3-atom iron nucleus on the surface of monolayer WSe2, most stable structure located, not reacted with the substrate by rev-vdW-DF2 (remark: the same calculation in r2SCAN+rVV10 missed its lab check; rests on an intact structure that is metastable against reacting with the surface; a cluster changed between flat and heaped in this method; the flat form isn't level) -> energy to detach one atom as an isolated adatom 1.76 eV